1. ferroelectric LiO3Ta (R3c), Cu_{Ta}: DD-RSH-CAM (remark: less sure for a partly filled d or f shell; a charge may not be stable; this method missed its lab check) (-3/-4) charge transition level above the VBM 6.34 eV, (-3/-4) charge transition level below the CBM 0.20 eV
2. 4H-CSi (P6_3mc), complex of a vacant C site and vanadium at the Si position, C_h plus Si_h, net spin 0 μB at charge -1, 1 μB at charge -2, metastable at charge -2: HSE06 (-1/-2) charge transition level above the VBM 2.69 eV, (-1/-2) charge transition level below the CBM 0.45 eV
3. diamond cubic Si (Fd-3m), Au on Si's site next to interstitial vanadium (V, which isn't a vacancy), net spin 2 μB at charge +2 and 1 μB at charge +1: HSE06 (remark: may be a broken-symmetry spin state) (+2/+1) charge transition level above the VBM 0.09 eV, (+2/+1) charge transition level below the CBM 1.05 eV
4. cubic Y2O3 (Ia-3), Ti on Y's site, on the Y site with 6 O neighbours at a mean 2.28 Å, net spin 1 μB at charge 0 and 2 μB at charge -1: HSE06 (0/-1) charge transition level above the VBM 5.24 eV, (0/-1) charge transition level below the CBM 0.42 eV
5. rhombohedral O6Pb2TiZr (R3m), Ag_{Zr}: r²SCAN with HSE06 band edges (remark: less sure for a partly filled d or f shell; a charge may not be stable; the host's gap is unsure) (+4/+3) charge transition level above the VBM 0.00 eV, (+4/+3) charge transition level below the CBM 3.88 eV
6. monoclinic Al3N4Y (Cm), Pd_{Y}, ordered phase of the alloy: DD-RSH-CAM (remark: less sure for a partly filled d or f shell; a charge may not be stable) (-2/-3) charge transition level above the VBM 4.24 eV, (-2/-3) charge transition level below the CBM 0.02 eV
7. cubic ordered Ga0.25Al0.75P (P-43m), N_{i}, ordered phase of the alloy: r²SCAN with HSE06 band edges (remark: a lower state may be missing) (+1/0) charge transition level above the VBM 0.41 eV, (+1/0) charge transition level below the CBM 1.89 eV, (0/-1) charge transition level above the VBM 1.54 eV, (0/-1) charge transition level below the CBM 0.77 eV
8. rutile GeO2, Ir_{Ge}, lowest formation energy configuration for each q: DD-r²SCAN (remark: not checked against measurements) (0/-1) charge transition level above the VBM 3.43 eV, pressure coefficient of the (0/-1) charge transition level with respect to the valence band edge 13 meV/GPa, ∂(E_CBM − ε(0/-1))/∂P 39 meV/GPa
9. orthorhombic N5Ta3 (Cmcm), Pd_{Ta}, substitutional on Wyckoff letter c (multiplicity 4), nitrogen coordination number 6, mean neighbour distance 2.08 Å: r²SCAN with HSE06 band edges (remark: less sure for a partly filled d or f shell) (+3/-1) charge transition level above the VBM 1.19 eV, (+3/-1) charge transition level below the CBM 1.08 eV
10. corundum (Al2O3), Ta_{i}, net spin moment: 2 μB for charge -1, 1 μB for charge -2, metastable defect configuration for charge -1: HISS (remark: one charge is never the lowest (negative U); this method missed its lab check) (-1/-2) charge transition level above the VBM 6.77 eV, (-1/-2) charge transition level below the CBM 2.68 eV
11. β-N4Si3, C_{N}–B_{Si} center, N site with 3 Si ligands, mean bond length 1.73 Å, net spin moment 0 μB when the charge is +2 and 1 μB when it is +1: HSE06 (+2/+1) charge transition level above the VBM 0.15 eV, (+2/+1) charge transition level below the CBM 5.62 eV
12. monoclinic As2Se3, Pd_{As}, Wyckoff position 4e, coordinated by 3 Se at 2.42 Å on average: DD-RSH-CAM (remark: less sure for a partly filled d or f shell) (+1/0) charge transition level above the VBM 0.52 eV, (+1/0) charge transition level below the CBM 1.64 eV, (0/-1) charge transition level above the VBM 1.03 eV, (0/-1) charge transition level below the CBM 1.13 eV
13. AlN, Re_{Al}, net spin moment: 4 μB for charge 0, 5 μB for charge -1, metastable defect configuration for charge 0: HISS (remark: this method missed its lab check) (0/-1) charge transition level above the VBM 4.42 eV, (0/-1) charge transition level below the CBM 2.20 eV
14. monoclinic Al7BN8 (Cm), Gd_{B}, ordered phase of the alloy: DD-RSH-CAM (remark: the carriers may be the host's own; 4f levels left out) (+1/0) charge transition level above the VBM 0.37 eV, (+1/0) charge transition level below the CBM 5.52 eV
15. InN, Se_{N}: r²SCAN with HSE06 band edges + a hydrogenic model with r²SCAN's band mass (remark: an unsure finite-size correction; this method missed its lab check) (+1/0) charge transition level above the VBM 0.67 eV, (+1/0) charge transition level below the CBM 0.01 eV
16. wurtzite GaN (P63mc), Ge on Ga's site next to interstitial N, in its lowest form at each charge: DD-r²SCAN (remark: the pair may not be bound; not checked against measurements) (+2/+1) charge transition level above the VBM 1.39 eV, pressure coefficient of the (+2/+1) charge transition level with respect to the valence band edge -10 meV/GPa, ∂(E_CBM − ε(+2/+1))/∂P 48 meV/GPa
17. tetragonal BaTiO3 (P4mm), Er on Ba's site: HSE06 (remark: the perfect host is probably unstable at 0 K; the host's gap is unsure; this method missed its lab check; 4f levels left out) (+1/0) charge transition level above the VBM 3.34 eV, (+1/0) charge transition level below the CBM 0.01 eV
18. palladium interstitial in amorphous HfO2, lowest-energy site per supercell, averaged over supercells: DD-PBE0 on r²SCAN geometries (remark: not checked against measurements; a learned potential made the glass; an electronic state is unsure) (0/-1) charge transition level above the VBM 4.93 eV
19. cubic C (Fd-3m), C_{i}, total magnetization (μB): 0 for q = 0, 1 for q = -1: HISS (remark: the spin is unsure; may be a broken-symmetry spin state; this method missed its lab check) (0/-1) charge transition level above the VBM 4.80 eV, (0/-1) charge transition level below the CBM 1.22 eV
20. zincblende AlP (F-43m), Pt_{i}: r²SCAN with HSE06 band edges (remark: a lower state may be missing; spin-orbit coupling matters here, and is left out; less sure for a partly filled d or f shell; a charge may not be stable) (+2/+1) charge transition level above the VBM 0.20 eV, (+2/+1) charge transition level below the CBM 2.09 eV
21. InAlP2 (P-4m2), C on In's site: HSE06 (remark: a charge may not be stable; this method missed its lab check) (+1/0) charge transition level above the VBM 1.40 eV, (+1/0) charge transition level below the CBM 0.87 eV, (0/-1) charge transition level above the VBM 1.51 eV, (0/-1) charge transition level below the CBM 0.76 eV
22. monoclinic O2Zr, Cl_{O}, at the O site with 3 Zr neighbors (average distance 2.09 Å), spin moment 0 μB in the +3 charge state and 1 μB in the +2 charge state, with the +2 charge state in a metastable structure: HSE06 (remark: it has rearranged away from the named sites; the same atoms are lower as another defect; one charge is never the lowest (negative U)) (+3/+2) charge transition level above the VBM 0.80 eV, (+3/+2) charge transition level below the CBM 4.49 eV
23. tetragonal ordered Ga0.5Al0.5Sb (P-4m2), Zr_{Al}, ordered phase of the alloy: HSE06 (remark: spin-orbit coupling matters here, and is left out; less sure for a partly filled d or f shell; this method missed its lab check) (+1/0) charge transition level above the VBM 0.58 eV, (+1/0) charge transition level below the CBM 0.51 eV
24. As on Ga's site in free-standing monolayer GaSe: dielectric-dependent range-separated hybrid r²SCAN (remark: such values missed their lab check) (+2/+1) charge transition level above the VBM 0.46 eV, (+2/+1) charge transition level below the CBM 3.28 eV, Fermi-level position of the +2/+1 charge-state transition, with the vacuum level as zero -6.34 eV, (+1/0) charge transition level above the VBM 1.08 eV, (+1/0) charge transition level below the CBM 2.65 eV, Fermi-level position of the +1/0 charge-state transition, with the vacuum level as zero -5.71 eV